zinc-blende cadmium telluride (F-43m, No. 216), V_{Cd}-F_{Te} complex, charge +1, Cs symmetry, atom: the defect's F, with 2 Cd as neighbours by DFT (r2SCAN) (remark: the structure may be metastable in r2SCAN) => Cd–F–Cd bond angle 140 deg